Computed values

Crystal; Space group; Theory; Calculated band gap [eV]
Li2Ni2GeSi; P4mm; DFT (r2SCAN); 0.0
SnGeF4; P21; hybrid DFT (HSE06); 4.7